Simulation summary

Compound & Functional & Remark & Result \\
\hline
Sb$_{34}$Te$_{34}$Se$_{32}$ glass & r2SCAN with HSE06's shift & a learned potential made the glass; this method failed a lab check: Tauc gap, between like materials & calculated E$_{g}$ (Tauc) 0.816 eV \\
amorphous Fe71Hf14Co9Si6 & r²SCAN & a learned potential made the glass & mass density 9.08 g/cm3 \\